First-principles data

We ran PBEsol+D3(BJ)+SOC on InAl3P2Sb2 (R3m) (+1.5% biaxial strain in the (0001) plane) and found that its strain energy per atom is 4.731 meV atom⁻¹ and its average in-plane stress (tensile positive) is 1.972 GPa.

We ran DFT-PBEsol on Hf2BiNaO6 (Imm2, No. 44) (under uniaxial strain of +2% in the [001] direction, other dimensions fixed) and found that its strain energy per atom is 3.690 meV atom⁻¹ and its longitudinal stress in uniaxial tension (+) or compression (−) is 4.332 GPa.